According to r2SCAN+SOC, a gallium-for-arsenic substitution (GaAs) in ZrNi5As (P4/mmm, tetragonal) (1 in 4) has a substitution energy of 0.19 eV.
At the DFT (r2SCAN) level, Cl substituting for S (next to 2 Hg and 2 Zn) in HgZn5S3Se3 (Pm) (1 in 6) shows a substitution energy of 0.83 eV.